First-principles data

## ZrO2(-111) (monoclinic, hydroxylated, bridging OH at 4.5 nm⁻²), surface Zr atom (bonded to 6 O, and to Cl of the adsorbate; 1.6 Å below the adsorbate-free surface's top heavy atom; one of 2 alike) beside intact adsorbed HfCl4, θ = 0.75 nm⁻²
HSE06 ΔSCF on r2SCAN+rVV10 geometries results
remark: its lab check passed, but had no case like this; a bond of the surface opens; less sure for a transition metal in a compound
Zr 3d5/2 CLS relative to the substrate component: 0.14 eV